HSE gives PbZn3SSe3 (Pmm2) (+1.5% uniaxial strain along [010]) (remark: doubtful) a direction-averaged hole mass mh (harmonic mean) of 0.686 m_0.

HSE06@PBE predicts that lithium hydride (LiH) (#225) has a computed electronic band gap of 3.98 eV.

vdW-DF3-opt2 gives MgY2O4 (#64) a me* of 1.10 m_0.

r²SCAN+rVV10 predicts that SrH2S2 (#164) has a polycrystalline shear modulus in the Voigt-Reuss-Hill approximation of 8.02 GPa, an aggregate Young's modulus Y (VRH) of 20.92 GPa, a c11 of 37.46 GPa, a c12 of 21.33 GPa and a c13 of 9.05 GPa.

r²SCAN+D3(BJ) gives Ga2SSe2 (#164) (remark: doubtful) a c lattice constant of 9.169 Å.

SCAN+rVV10 gives B5PN2Sb2 (#119) a cell volume per atom of 11.3 Å^3/atom.

MACE-MPA-0 (machine-learned potential) predicts that PtIrNi2Al4 (Pmm2) has a bulk modulus B0 of 194 GPa.

GGA-PBEsol predicts that Fe2NiPt (P4/mmm) has a cell volume per atom of 12.1 Å^3/atom.

GGA-PBEsol gives Cr3FeCo4 (#139) (remark: doubtful) a N(E) within ~0.4 eV of EF of 1.099 states/eV per atom, a polycrystalline shear modulus in the Voigt-Reuss-Hill approximation of 150.9 GPa, an aggregate Young's modulus Y (VRH) of 378.2 GPa, a maximum local spin moment of 1.756 μ_B, a Poisson's ratio from the Hill-averaged bulk and shear moduli of 0.253 and a polycrystalline longitudinal sound velocity of 7.154 km/s.

r²SCAN predicts that h-TiAl2 (+6.75% shear strain between [001] and [010]) has a N(E) within ~0.2 eV of EF of 0.419 states/eV per atom, an energy relative to the unstrained structure of 24.45 meV/atom and a τ of 7.423 GPa.

PET-OMat-S (machine-learned potential) predicts that CoAg7 (#225) (remark: not the ground state) has a bulk modulus B0 of 91 GPa.

WC predicts that Li5PSe (#123) has a me* of 0.47 m_0.

SCAN predicts that Pd5AuP (#123) has a computed electronic band gap of 0.00 eV.

DD-PBE0 gives Li6PO5Br (#216) (+1% biaxial strain in the (001) plane) a computed electronic band gap of 8.62 eV.

PET-OMat-S (machine-learned potential) predicts that Sn7Se6Te (C2/m) has a polycrystalline shear modulus in the Voigt-Reuss-Hill approximation of 21.38 GPa, an aggregate Young's modulus Y (VRH) of 55.06 GPa, a Poisson's ratio from the Hill-averaged bulk and shear moduli of 0.287, a polycrystalline longitudinal sound velocity of 3.466 km/s, a transverse sound velocity vt of the polycrystalline aggregate of 1.893 km/s and a Debye temperature (elastic) of 205.8 K.

r²SCAN+rVV10 predicts that Zr4Te3SeH4I4 (R3m) has a me* of 0.72 m_0.

HSE12s predicts that Pt5Cu3 (#65) has a computed electronic band gap of 0.00 eV.

MACE-MPA-0 (machine-learned potential) predicts that Y5Nb2O12 (#12) has a lowest zone-center optical phonon frequency (negative if imaginary) of 78.41 cm⁻¹.

HSE06+D3 gives iodotrifluoromethane (CIF3) (#36) (+1.5% biaxial strain in the (010) plane) a cell volume per atom of 22.0 Å^3/atom.

r²SCAN predicts that Rb2NiBrCl2I (#38) (on the lattice of Rb2PdBrCl2I) (remark: doubtful) has a direction-averaged hole mass mh (harmonic mean) of 7.569 m_0.

SevenNet-l3i5 (machine-learned potential) predicts that manganese monoarsenide (MnAs) (#62) has a cell volume per atom of 14.4 Å^3/atom.

r²SCAN predicts that Mn2Co3NiAu2N (#42) (-1.5% biaxial strain in the (001) plane) has a cell volume per atom of 12.1 Å^3/atom.

mBJ predicts that InAl2GaAs2Sb2 (#8) has a threshold energy for strong absorption (10 per micrometer) of 2.351 eV, an optical reflectivity at a wavelength of 589 nm of 33.97 %, a RI at 589 nm of 3.777, an Im(ñ) at 589 nm of 0.249, a RI at 193 nm of 1.092 and an Im(ñ) at 193 nm of 2.442.

r²SCAN+rVV10 gives Mg4Sc5Ni (#123) (+2% uniaxial strain along [001]) a cell volume per atom of 21.8 Å^3/atom.